SiO2 in R-3m was studied in DFT (r2SCAN), where its magnetic moment equals 0.00 μB per atom.
RbLaThTiO6 in P4/nmm was studied in DFT (r2SCAN), where its volume per atom equals 15.2 Å3/atom.